Computed values

Task: estimate the DD-r2SCAN result for Ag on Hf's site in monoclinic HfO2 in P21/c (net spin 0 μB at charge +1 and 1 μB at charge 0) (remark: one charge is never the lowest (negative U); the host also self-traps holes; such values missed their lab check).
Answer: vertical photoionization energy (hole release from charge +1) 3.37 eV

Q: What does r2SCAN meta-GGA give for a hafnium atom occupying a silicon lattice site (HfSi) in beta-trisilicon tetranitride (total magnetization (μB): 1 for q = -1, 0 for q = -2) (remark: such energies were too low in their lab check)?
A: The vertical photoionization energy (electron release from charge -2) is 2.10 eV and the vertical emission energy if radiative (hole capture at charge -2) is 2.89 eV.

Task: estimate the DD-r2SCAN result for a gallium vacancy (VGa) in indium gallium zinc oxide in P2/m (no cation disorder, net spin moment per supercell 1 μB in charge state 0 and 0 μB in charge state -1) (remark: one charge is never the lowest (negative U); the same atoms are lower as another defect; such values missed their lab check).
Answer: vertical photoionization energy (electron release from charge -1) 3.13 eV, vertical emission energy if radiative (hole capture at charge -1) 0.95 eV and vertical photoionization energy (hole release from charge 0) 4.07 eV

Q: What does r2SCAN meta-GGA give for a tellurium atom occupying an oxygen lattice site (TeO) in monoclinic zirconium(IV) oxide in P2₁/c (O site with 3 Zr ligands, mean bond length 2.09 Å, net spin moment 0 μB when the charge is 0 and 1 μB when it is -1) (remark: such energies were too low in their lab check)?
A: The vertical photoionization energy (electron release from charge -1) is 0.74 eV.

Q: What does r2SCAN meta-GGA give for Pt on Hf's site in HfZrO4 in Pc (net spin 0 μB at charge -2 and 1 μB at charge -3, in a metastable form at charge -2) (remark: it has rearranged away from the named sites; one charge is never the lowest (negative U); such energies were too low in their lab check)?
A: The vertical photoionization energy (electron release from charge -3) is 2.84 eV.

Q: What does r2SCAN meta-GGA give for a vacancy of O in beta-Ga2O3 in C2/m (on the O site with 3 Ga neighbours at a mean 1.91 Å, net spin 0 μB at charge +2 and 1 μB at charge +1, in a metastable form at charge +2) (remark: one charge is never the lowest (negative U); such energies were too low in their lab check)?
A: The vertical photoionization energy (electron release from charge +1) is 2.55 eV.

Q: What does r2SCAN meta-GGA give for iridium at an interstitial site (Irᵢ) in gallium mononitride (total magnetization (μB): 1 for q = 0, 0 for q = -1) (remark: such energies were too low in their lab check)?
A: The vertical photoionization energy (electron release from charge -1) is 0.89 eV and the vertical emission energy if radiative (hole capture at charge -1) is 1.48 eV.

Q: What does HSE06 hybrid DFT give for a hafnium atom occupying a gallium lattice site (HfGa) in gallium monoarsenide (total magnetization (μB): 0 for q = +1, 1 for q = 0) (remark: such energies were too low in their lab check)?
A: The vertical photoionization energy (electron release from charge 0) is 0.14 eV and the vertical emission energy if radiative (hole capture at charge 0) is 1.21 eV.

Task: estimate the HISS result for a native oxygen interstitial (Oᵢ) in bixbyite diindium trioxide (total magnetization (μB): 1 for q = +1, 0 for q = 0) (remark: the host also self-traps holes; such values missed their lab check).
Answer: vertical photoionization energy (hole release from charge +1) 3.13 eV

Q: What does r2SCAN meta-GGA give for a zirconium atom occupying a silicon lattice site (ZrSi) in α-quartz silicon(IV) oxide (total magnetization (μB): 0 for q = 0, 1 for q = -1) (remark: the same atoms are lower as another defect; such energies were too low in their lab check)?
A: The vertical photoionization energy (electron release from charge -1) is 1.64 eV and the vertical emission energy if radiative (hole capture at charge -1) is 4.97 eV.

Task: estimate the r2SCAN meta-GGA result for an oxygen vacancy (VO) in hexagonal lanthanum sesquioxide (O site with 6 La ligands, mean bond length 2.73 Å, net spin moment 0 μB when the charge is 0 and 1 μB when it is -1) (remark: one charge is never the lowest (negative U); one charge would lose its carrier to a band; such energies were too low in their lab check).
Answer: vertical photoionization energy (electron release from charge -1) 0.79 eV

Task: estimate the HISS result for an oxygen vacancy (VO) in α-aluminum(III) oxide (total magnetization (μB): 0 for q = 0, 1 for q = -1) (remark: one charge is never the lowest (negative U); such values missed their lab check).
Answer: vertical photoionization energy (electron release from charge -1) 2.78 eV and vertical emission energy if radiative (hole capture at charge -1) 6.66 eV